Simulation summary

Q: What does HSE06+SOC give for electrons in rhombohedral In1 Te1 (space group R3m, rhombohedral)?
A: The maximum power factor per unit relaxation time (PF/τ) at room temperature is 8.9 ×10¹⁰ W/(m K² s), the maximum power factor per unit relaxation time (PF/τ) at 600 K is 25 ×10¹⁰ W/(m K² s) and the maximum power factor per unit relaxation time (PF/τ) at 900 K is 49 ×10¹⁰ W/(m K² s).